With DFT-PBEsol, we obtain for LaMnAl3 (Pm-3m) a K_0 of 92 GPa.

Calculations on Ti3ZnAl2 (P4/mmm) with PET-OMat-S (machine-learned potential) yield a K_0 of 106 GPa.

With PET-OMat-S (machine-learned potential), we obtain for Ag2SnTe3 (Fdd2) a K_0 of 35 GPa.

Experimentally, ZrGeO4 (I41/a) has a bulk modulus of 238 GPa. With rigid-ion Morse (force field), we obtain for ZrGeO4 (I4_1/amd) a K_0 of 234 GPa.

With DFT-PBEsol, we obtain for SrTaIr2Al (I-4m2) a K_0 of 139 GPa.

With EAM (force field), we obtain for AgPtCuAl5 (Cmcm) a K_0 of 102 GPa.

With DFT-PBEsol, we obtain for Sc3VO6 (R-3) a K_0 of 188 GPa.

With DFT-PBEsol, we obtain for Zr3In2Ga (P4/mmm) a K_0 of 108 GPa.

With SevenNet-l3i5+D3(BJ) (machine-learned potential), we obtain for Zr4SO3H4Br4 (R3m) a K_0 of 36 GPa.

Calculations on M-YTaO4 with DFT-PBEsol yield a K_0 of 164 GPa.

Calculations on ordered FeSbSe0.25S0.75 (P1) with MACE-MPA-0 (machine-learned potential) yield a K_0 of 120 GPa.

With DFT-r2SCAN, we obtain for Sn3CdTe4 (Cmmm) a K_0 of 46 GPa.

Calculations on Zr7TaCo2Ni2 (Cmm2) with EAM (force field) yield a K_0 of 135 GPa.

With DFT-PBEsol, we obtain for Li3Hg2In3Se3S5 (P1) a K_0 of 41 GPa.

With DFT-PBEsol, we obtain for La2RuNi3Si4 (P-4m2) a K_0 of 142 GPa.

Calculations on Sc2GeTe (R3m) with PET-OMAD-S (machine-learned potential) yield a K_0 of 70 GPa.

Calculations on Pb5GeSe6 (P-62m) with DFT-PBEsol yield a K_0 of 51 GPa.

With r2SCAN+rVV10, we obtain for Pt2TeSCl4 (P1) a K_0 of 25 GPa.

With MACE-MPA-0 (machine-learned potential), we obtain for Hf2Zr6ON (Fm-3m) a K_0 of 119 GPa.

Calculations on Y3PBi2 (P-3m1) with PET-OMAD-S (machine-learned potential) yield a K_0 of 68 GPa.

With PET-OMat-S (machine-learned potential), we obtain for Zr4N3 (I4/mmm) a K_0 of 195 GPa.

With PET-OMAD-S (machine-learned potential), we obtain for CsCdAs (P4/nmm) a K_0 of 20 GPa.

Calculations on MgCd2Zn5O8 (Pm) with SevenNet-l3i5 (machine-learned potential) yield a K_0 of 119 GPa.

Calculations on ZrSe2I2 (C2/m) with PET-MAD-S 1.6+D3(BJ) (machine-learned potential) yield a K_0 of 19 GPa.